r2SCAN+rVV10 predicts that EtOH adsorbed on Ge(111), with one H on each top Ge atom (non-dissociative adsorption, θ = 0.80 nm⁻²) has a minimum non-bonding H···H separation, adsorbate to surface of 2.05 Å.